{"formula": "indium monoselenide (InSe)", "case": "nanosheet, +4% uniaxial strain along a shortest lattice vector, other dimensions held", "xc": "LDA (VWN)", "average electron effective mass [m₀]": 0.33}